DFT results

Within optB88-vdW//rev-vdW-DF2, Ru(hfac)2(CO) adsorbed on Ru(0001) (hfac: hexafluoroacetylacetonate) (remark: the same calculation in rev-vdW-DF2 missed its lab check) is found to have an E_form (ref. Ru(s), CH4(g), H2O(g), HF(g), H2(g)) of 16.59 eV.